With r2SCAN+rVV10, we obtain for the band of the Si-O stretch of OH bonded to Si (mixed with the bend of OH bonded to Si; motion of the slab's own bonds; the higher in wavenumber of 2 such; one mode per cell) at the reacting site after the step O-H* + O-SiMe2(NMe2)* → (O)2SiMe2* + HNMe2 (earlier: SiMe2(NMe2)2 binds at O-H and loses NMe2 as HNMe2) on amorphous SiO2 surface model (OH coverage = 4.1 nm⁻²) (cell area 1.5 nm²) (remark: not checked against measurements; one small patch, and a learned potential made the glass; the product may have lower forms) an IR intensity per cell with the field normal to the surface of 36 km/mol. With r2SCAN+rVV10, we obtain for the band of the skeletal bend at CH bonded to two C and Ru (mixed with the antisymmetric Ru-C stretch of CH bonded to two C and Ru; one mode per cell) at the reacting site after the step O-H* + Ru(EtCp)2 → O-Ru(EtCp)* + EtCpH on hydroxylated α-Al2O3(0001), with 15.3 bridging OH per nm² (1.4 nm² cell) (remark: not checked against measurements; the product may have lower forms) an IR intensity per cell with the field normal to the surface of 3.2 km/mol. With rev-vdW-DF2, we obtain for the band of the Ga-O stretch of OH bonded to Ga (the higher in wavenumber of 2 such; one mode per cell) at the reacting site before the step O-H* + Si(OEt)4 → O-Si(OEt)3* + EtOH on amorphous InGaZnO4 surface model (OH coverage = 6.9 nm⁻²) (cell area 1.2 nm²) (remark: not checked against measurements; one small patch, and a learned potential made the glass) an IR intensity per cell with the field normal to the surface of 26 km/mol. Calculations on the band of the scissor of NH2 bonded to Si (3 modes per cell) at the reacting site before the step N-H* + HfCp(NMe2)3 → N-Hf(C5H5)(NMe2)2* + HNMe2 on β-Si3N4(0001) with 6.0 NH2 and 6.0 NH per nm² (1.5 nm² cell) with PBEsol (remark: not checked against measurements; rough, from few k-points) yield an in-plane IR intensity per cell (x + y) of 29 km/mol. With PBEsol, we obtain for the band of the bend of SiH bonded to three Si (4 modes per cell) beside the reacting site before the step BH3(g) → BH2* + H* (at two bonded surface atoms (bare Si and bare Si)) on H-terminated Si(110) (apart from the reaction site) (cell area 1.3 nm²) (remark: not checked against measurements) an IR intensity per cell with the field normal to the surface of 1.8 km/mol. Calculations on the band of the Si-O stretch of OH bonded to Si (2 modes per cell) at the reacting site after the step O-H* + MoO2Cl2 → O-MoO2Cl* + HCl on Si0.5Ge0.5(100) in which the dimer Si carries OH and the dimer Ge carries H, alternating sides along the row (cell area 1.2 nm²) with PBEsol (remark: not checked against measurements; one random arrangement of the alloy; the product may have lower forms; rough, from few k-points) yield an in-plane IR intensity per cell (x + y) of 450 km/mol. Calculations on the band of the C-H stretch of CH3 bonded to N (the 3rd highest in wavenumber of 3 such; one mode per cell) at the reacting site after the step O-H* + Hf(NMe2)4 → O-Hf(NMe2)3* + HNMe2 on AlN(10-10), with one OH on each top Al and one H on each top N (0.9 nm² cell) with PBEsol (remark: not checked against measurements; the product may have lower forms; rough, from few k-points) yield an in-plane IR intensity per cell (x + y) of 73 km/mol. Calculations on the band of the C-H stretch of CH3 bonded to N (mixed with the antisymmetric C-H stretch of CH3 bonded to N; the higher in wavenumber of 2 such; 3 modes per cell) at the reacting site after the step Ti(NMe2)4 → Ti(NMe2)3* + NMe2* on bare (111)-oriented Ir (cell area 1.0 nm²) with r2SCAN+rVV10 (remark: not checked against measurements; the product may have lower forms) yield an IR intensity per cell with the field normal to the surface of 58 km/mol.